DFT results

rhombohedral RbBrCl2 [R-3m, no. 166], Te at the Br position (Te_Br), 1-in-12 replacement by r²SCAN+rVV10 -> total spin magnetic moment of the cell 1 μ_B, highest spin magnetic moment among all atomic sites 0.414 μ_B